DFT results

[r²SCAN+rVV10] MgHg3S2Se2 (R3m): ΔEf = -0.57 eV/atom
[PET-MAD-S 1.6 (machine-learned potential)] AlPd2Y (#166): ΔEf = -0.95 eV/atom
[SevenNet-0 (machine-learned potential)] Cd3PbSe4 (#160): ΔEf = -0.58 eV/atom
[r²SCAN+SOC] Sb4SeTe5 (#166) (remark: doubtful: it includes the strain energy of another functional's geometry): ΔEf = -0.15 eV/atom